Calculated properties

| formula | symmetry | case | method | distance from the Cl atom to its nearest neighbour, Al (charge +2) [Å] | displacement of the Cl atom from the lattice site (charge +2) [Å] | distance from the Cl atom to its nearest neighbour, Al (charge 0) [Å] | displacement of the Cl atom from the lattice site (charge 0) [Å] |
|---|---|---|---|---|---|---|---|
| InAlP₂ | P-4m2, No. 115 | Cl_P defect | HSE06 hybrid DFT | 2.55 | 0.09 | 2.34 | 1.01 |